First-principles data

| Crystal | Space group | Method | Average volume per atom [Å³ per atom] |
|---|---|---|---|
| Zn3CdS3Se | Amm2, #38 | DFT (PBE) | 22.4 |
| HfTa2C3 | Immm | DFT (LDA) | 11.1 |
| AlTaTe4 | P-6m2 | DFT (LDA) | 25.9 |
| V3CrSi3 | C2/m, #12 | DFT (PBE) | 13.3 |